Calculations on B segregated to the (21-31) twin boundary of hcp Ru (one solute per 0.93 nm² of boundary area) with RPBE (remark: the same calculation in r2SCAN missed its lab check) yield a min E_seg vs. interstitial solute in bulk Ru (E_seg < 0: segregation favored) of -2.09 eV.